First-principles data

Q: What does HSEsol give for Ti2Pt2S5O3 (space group Cm, monoclinic) (remark: doubtful: it includes the strain energy of another functional's geometry)?
A: The energy of mixing from TiPtO4 and TiPtS4 in the I41md structure is -10.04 meV/atom.